Calculated properties

PBEsol predicts that Sr3SeO6 (R-3) (on the lattice of Ba3SeO6) has a theoretical direct gap Eg,dir of 2.104 eV.
MACE-MPA-0 (machine-learned potential) predicts that CsYRuH6 (F-43m) has a volume of 12.4 Å³ per atom.
GAM predicts that RbAlSi (P-6m2) (on the lattice of CsAlSi) has a lowest zone-centre optic mode frequency (negative when imaginary) of 59.73 cm-1.
PBEsol gives Mg5Se2Te3 (I-4m2) (+1.6% uniaxial strain along [001]) a theoretical direct gap Eg,dir of 2.063 eV.
PBEsol predicts that MgTiN2 (I41/amd) has a lowest zone-centre optic mode frequency (negative when imaginary) of -121.1 cm-1.
PET-OMat-S (machine-learned potential) predicts that Te (P3121) (+4.5% [0001]/[1-100] shear strain) has a lowest zone-centre optic mode frequency (negative when imaginary) of 72.87 cm-1.
SevenNet-l3i5 (machine-learned potential) predicts that MnAl12 (Im-3) has an E_f of -0.12 eV/atom.
PET-OMat-S (machine-learned potential) gives ordered Al0.5Ga0.5N (R-3m) a volume of 9.1 Å³ per atom.
PBEsol predicts that TiNbMg (Imm2) has a lowest zone-centre optic mode frequency (negative when imaginary) of 178.9 cm-1, a λe-ph of 0.328 and an electronic MFP λe (T = 300 K) of 6.839 nm.
r²SCAN-L predicts that BaMgIn3 (I-4m2) (under biaxial strain of +1% in the (001) plane) has a volume of 30.0 Å³ per atom.
SevenNet-l3i5 (machine-learned potential) predicts that Sr3InO (Pm-3m) (-1% biaxial strain in the (001) plane) has a strain energy Es of 1.237 meV atom⁻¹ and a ⟨σ∥⟩ (tension positive) of -0.698 GPa.
PBEsol predicts that CaYCdAg (F-43m) has a lowest zone-centre optic mode frequency (negative when imaginary) of 64.83 cm-1, a λe-ph of 0.343 and an electronic MFP λe (T = 300 K) of 6.630 nm.
r2SCAN predicts that MgLaPd2 (R-3m) has a 300 K lattice-scattering resistivity in the basal plane of 13.94 μΩ cm, a c-axis resistivity due to electron-phonon scattering at 300 K of 33.22 μΩ cm, a λe-ph of 0.272 and an electronic MFP λe (T = 300 K) of 10.45 nm.
r²SCAN+rVV10 gives rhombohedral graphite (C) (R-3m) (+2.25% [1-100]/[11-20] shear strain) a strain energy Es of 6.358 meV atom⁻¹ and a shearing stress (τ) of 10.37 GPa.
r2SCAN gives Na2PdH6 (Fm-3m) (remark: without LO-TO splitting) a maximum zone-center phonon frequency (no LO-TO splitting) of 2006 cm-1.
MACE-MPA-0 (machine-learned potential) gives InAl2PAs2 (Imm2) (at 2 GPa) a volume of 23.7 Å³ per atom.